DFT results

We ran r2SCAN on Fe3Au2 (I4/mmm) and found that its magnetisation μ_0M is 1.45 T and its spin polarization P at the Fermi energy is -37 %.